Simulation summary

Task: estimate the DFT (r2SCAN) result for a (201̄) slab of ZnNi₂O₃(O₂) (C2/m) (O-terminated, with Ni beneath).
Answer: outer atoms move out from slab middle (O) -0.05 Å

Task: estimate the DFT (r2SCAN) result for the (20-1) surface of Sr2PtSbO6 (C2/m) (ending in half a plane of O over half a plane of Sb, half a plane of O and Sr).
Answer: filled surface states above valence top 0.33 eV and tensile surface stress averaged over directions 0.0 N/m

Task: estimate the r2SCAN+rVV10 with HSE06 band edges result for P-site O in In₂AsP (I4̄2d) (optimal growth conditions for forming the defect).
Answer: formation energy with Fermi level in mid gap 1.37 eV

Q: What does hybrid DFT (HSE06) give for a complex of the Si self-interstitial and substitutional Se in diamond cubic Si (remark: Se_Si–Si_i(0) has rearranged away from the named sites)?
A: The binding energy (positive if they attract) (Se_Si(0) + Si_i(0) → Se_Si–Si_i(0)) is 3.24 eV.

Task: estimate the r2SCAN+rVV10 result for the (10-14) surface of TlTmS2 (R-3m) (ending in S over TlTm, from the bulk band edges) (remark: 4f levels left out).
Answer: electron affinity 2.83 eV

Task: estimate the DFT (r2SCAN) result for an IrSbP(100) slab (P2₁/c) (Sb-terminated, with Ir beneath, from the bulk band edges).
Answer: electron affinity 3.95 eV

Q: What does r2SCAN+rVV10 with HSE06 band edges give for O-site C in Te₂SeO₇ (Pmn2₁) (Wyckoff position 2a at (0, 0.66, 0.56), chemical potentials set by the host's decomposition phases) (remark: further charges may be stable)?
A: The formation energy with Fermi level in mid gap is 4.91 eV.

Task: estimate the r2SCAN with HSE06 band edges result for a Zn-site vacancy in Cd₃ZnS₄ (P4̄3m) (remark: further charges may be stable).
Answer: unpaired electrons (charge +4) 0.00, unpaired electrons (charge +2) 0.00, unpaired electrons (charge -1) 1 and unpaired electrons (charge -2) 0.00

Q: What does hybrid DFT (HSE06) give for a LaErS₃(100) slab (P2₁/m) (S-terminated, with Er (out of ErS), S (out of ErS) and LaS beneath, from the bulk band edges) (remark: 4f levels left out)?
A: The ionization potential is 5.83 eV.

Q: What does r2SCAN+rVV10 give for a BiHgN(001) slab (P1̄) (N-terminated, with Hg beneath and, on the other side, Bi-terminated, with Bi and N beneath)?
A: The mean surface energy is 0.26 J/m² and the mean tensile surface stress averaged over directions is 0.3 N/m.

Task: estimate the DFT (r2SCAN) result for a complex of Hf-site Si and Hf-site Ca in monoclinic HfO₂ (P2₁/c) (remark: the host may rearrange around Ca_Hf–Si_Hf(+1); a lower state of Ca_Hf–Si_Hf(+1) may be missing; the host may rearrange around Ca_Hf(0)).
Answer: binding energy (positive if they attract) (Ca_Hf(0) + Si_Hf(+1) → Ca_Hf–Si_Hf(+1)) 1.23 eV

Q: What does hybrid DFT (HSE06) give for Zn-site Fe in ZnAl₂S₄ (Fd3̄m)?
A: The transition level above valence band (+1/0) is 0.79 eV, the transition level below conduction band (+1/0) is 2.64 eV, the transition level above valence band (0/-1) is 3.01 eV and the transition level below conduction band (0/-1) is 0.42 eV.

Task: estimate the DFT (r2SCAN) result for a K₃Na(SO₄)₂(101̄0) slab (P3̄m1) (terminated by half a layer of KNa, with 2 O beneath).
Answer: surface energy 0.42 J/m²

Task: estimate the r2SCAN+rVV10 result for C₁₂H₁₃O₉Rb (P1̄).
Answer: layer thickness between outermost nuclei 11.94 Å, layer spacing in the crystal 7.83 Å and shortest contact between layers 1.54 Å

Task: estimate the hybrid DFT (HSE06) result for W migration by the interstitial mechanism in GeO2 (P3121) (α-quartz, charge +2) (remark: r2SCAN's barrier changed by +0.51 eV from the smaller supercell to the larger, so it may not be converged in the cell's size; In r2SCAN a form with the displaced host atom further from the guest, or the host further rearranged, lies up to 0.1 eV below the lowest compact form).
Answer: migration barrier (along [0 0 1]) 1.61 eV

Task: estimate the r2SCAN+rVV10 with HSE06 band edges result for Si on Ga's site in AgCd2GaSe4 (I-42m).
Answer: transition level above valence band (+1/0) 1.43 eV and transition level below conduction band (+1/0) 0.01 eV